r²SCAN run on In2IrRhLa6 [R-3, no. 148] finished: unscreened Drude plasma frequency ħω_p = 2.66 eV, lowest volume plasmon energy Ep = 10.99 eV, plasmonic quality factor −ε1/ε2 at 633 nm = 0.14, solar absorptance αs (opaque) = 44 %, luminous transmittance T_lum for a 10 nm thin film = 26 %, spectral width of the indefinite-permittivity range = 0.00 eV
r2SCAN+rVV10 run on SnTe [P63/mmc] finished: unscreened Drude plasma frequency ħω_p = 2.50 eV, smallest eigenvalue of the unscreened plasma frequency tensor = 2.03 eV, lowest volume plasmon energy Ep = 14.44 eV, interband absorption onset energy = 0.79 eV, solar absorptance αs (opaque) = 43 %, luminous transmittance T_lum for a 10 nm thin film = 9 %
r²SCAN run on VHf5Sb2 [I4/mcm, no. 140] finished: unscreened Drude plasma frequency ħω_p = 3.19 eV, smallest eigenvalue of the unscreened plasma frequency tensor = 2.38 eV, lowest volume plasmon energy Ep = 18.37 eV, solar absorptance αs (opaque) = 46 %, luminous transmittance T_lum for a 10 nm thin film = 23 %, spectral width of the indefinite-permittivity range = 0.00 eV
r²SCAN run on MnCr2GeN [I4/mcm, no. 140] finished: unscreened Drude plasma frequency ħω_p = 3.96 eV, smallest eigenvalue of the unscreened plasma frequency tensor = 3.45 eV, lowest volume plasmon energy Ep = 16.58 eV, solar absorptance αs (opaque) = 47 %, luminous transmittance T_lum for a 10 nm thin film = 25 %, spectral width of the indefinite-permittivity range = 0.00 eV
r²SCAN run on Sr2Pd3In2 [C2/m] finished: unscreened Drude plasma frequency ħω_p = 4.32 eV, smallest eigenvalue of the unscreened plasma frequency tensor = 3.28 eV, lowest volume plasmon energy Ep = 10.15 eV, plasmonic quality factor −ε1/ε2 at 633 nm = 0.64, solar absorptance αs (opaque) = 36 %, luminous transmittance T_lum for a 10 nm thin film = 40 %
r²SCAN run on InRh5Nb4 [P4/mmm, no. 123] finished: unscreened Drude plasma frequency ħω_p = 6.01 eV, smallest eigenvalue of the unscreened plasma frequency tensor = 5.34 eV, lowest volume plasmon energy Ep = 12.08 eV, plasmonic quality factor −ε1/ε2 at 633 nm = 0.01, solar absorptance αs (opaque) = 36 %, luminous transmittance T_lum for a 10 nm thin film = 15 %
r²SCAN run on Sr2LaGe6 [P6/mmm] finished: unscreened Drude plasma frequency ħω_p = 4.50 eV, smallest eigenvalue of the unscreened plasma frequency tensor = 3.54 eV, lowest volume plasmon energy Ep = 13.32 eV, plasmonic quality factor −ε1/ε2 at 633 nm = 0.29, solar absorptance αs (opaque) = 40 %, luminous transmittance T_lum for a 10 nm thin film = 25 %
r²SCAN run on CoErGe2 [Cmcm, no. 63] finished: unscreened Drude plasma frequency ħω_p = 4.76 eV, smallest eigenvalue of the unscreened plasma frequency tensor = 2.77 eV, lowest volume plasmon energy Ep = 16.92 eV, solar absorptance αs (opaque) = 47 %, luminous transmittance T_lum for a 10 nm thin film = 37 %, spectral width of the indefinite-permittivity range = 0.00 eV
r²SCAN run on PtPd3Mo2 [Pmm2, no. 25] finished: unscreened Drude plasma frequency ħω_p = 5.49 eV, smallest eigenvalue of the unscreened plasma frequency tensor = 4.09 eV, lowest volume plasmon energy Ep = 22.87 eV, solar absorptance αs (opaque) = 35 %, luminous transmittance T_lum for a 10 nm thin film = 12 %, spectral width of the indefinite-permittivity range = 0.00 eV
r²SCAN run on RhZr4C2 [Cmcm, no. 63] finished: unscreened Drude plasma frequency ħω_p = 2.76 eV, smallest eigenvalue of the unscreened plasma frequency tensor = 1.94 eV, lowest volume plasmon energy Ep = 18.30 eV, solar absorptance αs (opaque) = 46 %, luminous transmittance T_lum for a 10 nm thin film = 32 %, spectral width of the indefinite-permittivity range = 0.00 eV
r²SCAN run on GaZr4C2Sb [P-6m2, no. 187] finished: unscreened Drude plasma frequency ħω_p = 4.09 eV, smallest eigenvalue of the unscreened plasma frequency tensor = 2.39 eV, lowest volume plasmon energy Ep = 18.23 eV, plasmonic quality factor −ε1/ε2 at 633 nm = 0.19, solar absorptance αs (opaque) = 43 %, luminous transmittance T_lum for a 10 nm thin film = 32 %
r²SCAN run on PdLaP [P-6m2, no. 187] finished: unscreened Drude plasma frequency ħω_p = 2.12 eV, smallest eigenvalue of the unscreened plasma frequency tensor = 1.76 eV, lowest volume plasmon energy Ep = 13.94 eV, solar absorptance αs (opaque) = 57 %, luminous transmittance T_lum for a 10 nm thin film = 27 %, spectral width of the indefinite-permittivity range = 0.00 eV
r²SCAN run on CaMgAuAl [C2/m] finished: unscreened Drude plasma frequency ħω_p = 4.22 eV, smallest eigenvalue of the unscreened plasma frequency tensor = 3.65 eV, lowest volume plasmon energy Ep = 11.93 eV, plasmonic quality factor −ε1/ε2 at 633 nm = 0.34, solar absorptance αs (opaque) = 35 %, luminous transmittance T_lum for a 10 nm thin film = 27 %
r²SCAN run on RhTiP [P-62m, no. 189] finished: unscreened Drude plasma frequency ħω_p = 1.84 eV, smallest eigenvalue of the unscreened plasma frequency tensor = 1.68 eV, lowest volume plasmon energy Ep = 21.84 eV, solar absorptance αs (opaque) = 45 %, luminous transmittance T_lum for a 10 nm thin film = 23 %, spectral width of the indefinite-permittivity range = 0.00 eV
r²SCAN run on AlPtNiLa [R3m, no. 160] finished: unscreened Drude plasma frequency ħω_p = 4.95 eV, smallest eigenvalue of the unscreened plasma frequency tensor = 3.94 eV, lowest volume plasmon energy Ep = 13.04 eV, plasmonic quality factor −ε1/ε2 at 633 nm = 0.37, solar absorptance αs (opaque) = 38 %, luminous transmittance T_lum for a 10 nm thin film = 28 %
r²SCAN run on Y3Rh2IrSn3 [P-62m] finished: unscreened Drude plasma frequency ħω_p = 3.26 eV, smallest eigenvalue of the unscreened plasma frequency tensor = 2.94 eV, lowest volume plasmon energy Ep = 14.50 eV, solar absorptance αs (opaque) = 49 %, luminous transmittance T_lum for a 10 nm thin film = 25 %, spectral width of the indefinite-permittivity range = 0.00 eV